First-principles data

Task: estimate the CHGNet 0.3.0 (machine-learned potential) result for FeBi6O12 (space group R-3).
Answer: c44 23.88 GPa, ν (Hill average) 0.184, longitudinal wave velocity of the polycrystalline aggregate 2.641 km s⁻¹, transverse wave speed cT in a polycrystalline solid 1.644 km s⁻¹ and ΘD (elastic) 218.9 K

Task: estimate the r2SCAN+D3(BJ) result for ReS8TiV2 (space group #25) (Pmm2 atomic arrangement with 0% mixed pairs).
Answer: volume per atom 18 Å^3/atom

Q: What does AM05 give for ordered Ta2.5Nb1.5N3 (space group #12)?
A: The average DOS within approximately ±0.4 eV of the Fermi level is 0.355 states/eV per atom.

Task: estimate the RPA@r2SCAN result for Ag3Pt (space group #139).
Answer: E_f 0.0 eV atom⁻¹

Task: estimate the MS0 result for Ruddlesden–Popper F4K2Ni (remark: not the ground state; doubtful: the run may have ended in a false, metastable or unconverged electronic or spin state).
Answer: net magnetization 0.1 Bohr magnetons per atom

Q: What does LDA give for CF2Sc2 (space group #166)?
A: The volume per atom is 12 Å^3/atom.

Task: estimate the MVS result for CoPd3Sn4 (space group P-3m1).
Answer: computed Eg 0.0 eV

Q: What does HSE06 give for Hf2MnRh (space group #123) (remark: doubtful: it includes the strain energy of another functional's geometry)?
A: The E_f is -0.4 eV atom⁻¹.

Q: What does PBEsol give for CuLiN (space group #31)?
A: The computed Eg is 0.0 eV.

Task: estimate the HSE06 result for ordered Cs0.25K0.25Na0.5MgP (space group #107).
Answer: volume per atom 26 Å^3/atom

Q: What does PBEsol give for Co2Fe6NiPt3 (space group #38) (+0.75% equibiaxial strain in (100))?
A: The volume per atom is 12 Å^3/atom.

Q: What does r2SCAN+rVV10 give for BSe (space group #216)?
A: The crystal density is 4.958 g cm⁻³, the avg. NN distance rNN is 2.138 Å, the unit-cell edge length a is 4.936 Å and the minimum pair distance r_min around B sites is 2.138 Å.